Computed values

Task: estimate the r2SCAN+SOC result for a neutral Te interstitial in Y6RhTe2 in P31m (27-atom cell).
Answer: DOS near E_F (about ±0.4 eV) 0.741 states/eV per atom

Task: estimate the r2SCAN+SOC result for a V_Ag (q = 0) center in AgCu2Al in #99 (32-atom cell).
Answer: DOS near E_F (about ±0.4 eV) 0.272 states/eV per atom

Q: What does GAM give for Pt2CuAl in #123?
A: The DOS near E_F (about ±0.4 eV) is 0.230 states/eV per atom.

Q: What does r2SCAN-L give for Co2AuSi4 in R-3m?
A: The DOS near E_F (about ±0.4 eV) is 0.400 states/eV per atom.

Q: What does r²SCAN give for a Rh_In (q = 0) center (site 2 of 2) in RhPt12In3 in #123 (32-atom cell)?
A: The DOS near E_F (about ±0.4 eV) is 0.975 states/eV per atom.

Task: estimate the optB88-vdW result for Nb substituting for Hf (site 2 of 4) in Hf4N3 in R3m (1 in 16).
Answer: DOS near E_F (about ±0.4 eV) 0.430 states/eV per atom

Task: estimate the HSE12 result for Nb3V2CN4 in P3m1.
Answer: DOS near E_F (about ±0.4 eV) 0.241 states/eV per atom

Q: What does MVS give for Mg2YAg in Cmcm?
A: The DOS near E_F (about ±0.4 eV) is 0.546 states/eV per atom.

Q: What does HISS give for a Ca_Cu (q = 0) center (4-fold site) in Ca2Cu3ZnGe4 in #115 (30-atom cell)?
A: The DOS near E_F (about ±0.4 eV) is 0.253 states/eV per atom.

Task: estimate the OFR2 result for neutral vanadium on the Cr site (next to 8 Cr) in V3Cr5 in #229 (32-atom cell).
Answer: DOS near E_F (about ±0.4 eV) 0.866 states/eV per atom

Q: What does HSE06+D3(BJ) give for a neutral Ta vacancy (site 2 of 2) in Ta2WVS8 in Pmm2 (24-atom cell)?
A: The DOS near E_F (about ±0.4 eV) is 0.225 states/eV per atom, the spin polarisation of the electronic states near the Fermi level is -2.39 %, the total magnetic moment per cell is 0.997 μB and the largest on-site spin moment is 0.225 μB.

Task: estimate the r2SCAN+SOC result for a H_i (q = 0) center in IrAl5 in #140 (24-atom cell).
Answer: DOS near E_F (about ±0.4 eV) 0.238 states/eV per atom

Q: What does r²SCAN give for Nb4VW3 in Cmmm?
A: The DOS near E_F (about ±0.4 eV) is 0.963 states/eV per atom, the polycrystalline shear modulus in the Voigt-Reuss-Hill approximation is 40.68 GPa, the VRH-averaged elastic modulus E is 115.1 GPa, the ΔE_mix vs. Cmmm V5W3 and Cmmm Nb5W3 is 29.68 meV/atom, the ν (Hill average) is 0.414 and the polycrystalline longitudinal sound velocity is 4.760 km/s.

Q: What does PBEsol give for La2Au4AgGe3 in P-4m2?
A: The DOS near E_F (about ±0.4 eV) is 0.442 states/eV per atom.

Task: estimate the r²SCAN result for a P_Te center (site 2 of 3) in Sc3SiTe2 in #12 (1 in 12).
Answer: DOS near E_F (about ±0.4 eV) 0.363 states/eV per atom

Task: estimate the r²SCAN result for FePb in #191.
Answer: DOS near E_F (about ±0.4 eV) 0.538 states/eV per atom, spin polarisation of the electronic states near the Fermi level -22.26 % and largest on-site spin moment 2.659 μB

Q: What does r2SCAN+D3(BJ)-ATM give for a V_Al (q = 0) center in Zr2AgAl in #123 (32-atom cell)?
A: The DOS near E_F (about ±0.4 eV) is 0.766 states/eV per atom.

Task: estimate the HSE06 result for As substituting for Si in SrNiSi2 in R-3m (1 in 16).
Answer: DOS near E_F (about ±0.4 eV) 0.233 states/eV per atom

Q: What does r2SCAN+SOC give for a Mo_V center in Ti2V2GeSi in #99 (1 in 8)?
A: The DOS near E_F (about ±0.4 eV) is 0.535 states/eV per atom.

Q: What does PBEsol give for PdW15 in #166 (close pair)?
A: The DOS near E_F (about ±0.4 eV) is 0.545 states/eV per atom.

Task: estimate the PBEsol result for CrCo2Ni9 in #123.
Answer: DOS near E_F (about ±0.4 eV) 1.421 states/eV per atom, spin polarisation of the electronic states near the Fermi level -35.85 % and largest on-site spin moment 1.784 μB

Q: What does r²SCAN give for a H_O center (5-fold site) in lanthanum vanadium trioxide in #62 (1 in 24) (remark: not the ground state)?
A: The DOS near E_F (about ±0.4 eV) is 0.289 states/eV per atom, the spin polarisation of the electronic states near the Fermi level is 99.95 %, the total magnetic moment per cell is 17 μB and the largest on-site spin moment is 1.681 μB.

Task: estimate the LDA result for a Hf_Lu center in LuPdSn in #157 (1 in 9).
Answer: DOS near E_F (about ±0.4 eV) 0.375 states/eV per atom

Task: estimate the HSE06 result for Nb2Pt in #12.
Answer: DOS near E_F (about ±0.4 eV) 0.616 states/eV per atom

Q: What does HSE06 give for Zr2Ti4VN7 in #44?
A: The DOS near E_F (about ±0.4 eV) is 0.379 states/eV per atom.

Task: estimate the r2SCAN+SOC result for TiNb2Cu in #99.
Answer: DOS near E_F (about ±0.4 eV) 0.979 states/eV per atom

Task: estimate the SG4 result for a neutral He interstitial in AuAg2GeSe4 in I-4 (32-atom cell).
Answer: DOS near E_F (about ±0.4 eV) 0.478 states/eV per atom

Task: estimate the r²SCAN result for MgSc4AgZn2 in #12.
Answer: DOS near E_F (about ±0.4 eV) 0.772 states/eV per atom

Task: estimate the LDA result for Hf4NiAl in #97.
Answer: DOS near E_F (about ±0.4 eV) 1.163 states/eV per atom

Q: What does r2SCAN+rVV10 give for a neutral P-on-Cu antisite in Cu3PS4 in P-43m (32-atom cell)?
A: The DOS near E_F (about ±0.4 eV) is 0.102 states/eV per atom.

Q: What does vdW-DF-C09 give for Ta2CrPd9 in #123?
A: The DOS near E_F (about ±0.4 eV) is 0.508 states/eV per atom, the spin polarisation of the electronic states near the Fermi level is 44.33 % and the largest on-site spin moment is 3.667 μB.

Q: What does r²SCAN give for Hf2ZrAuN in #123?
A: The DOS near E_F (about ±0.4 eV) is 0.550 states/eV per atom, the polycrystalline shear modulus in the Voigt-Reuss-Hill approximation is 88.89 GPa, the VRH-averaged elastic modulus E is 229.1 GPa, the ΔE_mix vs. Pm-3m Hf3AuN and Pm-3m Zr3AuN is -0.173 meV/atom, the ν (Hill average) is 0.288 and the polycrystalline longitudinal sound velocity is 4.832 km/s.